LaY2Sn (P4mm) by LDA => E_f -0.42 eV/atom
ZnVGe (P4/nmm) by optPBE-vdW => E_f -0.12 eV/atom
ordered Hf0.25Zr0.5Ti0.25N (No. 187) by HSE06 => E_f -1.73 eV/atom
GaGeO3 (No. 162) by PBEsol => E_f -1.71 eV/atom